DFT results

## Pd5SeSn (space group P4/mmm, no. 123), neutral Va_Pd (11-fold site), supercell size: 28 atoms
r2SCAN meta-GGA results
near-Fermi-level density of states (DOS, window half-width ≈ 0.4 eV): 0.517 states/eV per atom

## In2IrRh (space group P4/mmm, no. 123)
DFT-LDA results
near-Fermi-level density of states (DOS, window half-width ≈ 0.4 eV): 0.457 states/eV per atom

## C4TaTi7 (space group R3m, no. 160), Nb_Ta, substituted fraction x = 1/4
DFT (PBEsol) results
near-Fermi-level density of states (DOS, window half-width ≈ 0.4 eV): 0.572 states/eV per atom

## As3Sr5 (space group P6_3/mcm, no. 193), Zr_Sr (14-fold site), substituted fraction x = 1/30
SOGGA results
near-Fermi-level density of states (DOS, window half-width ≈ 0.4 eV): 0.388 states/eV per atom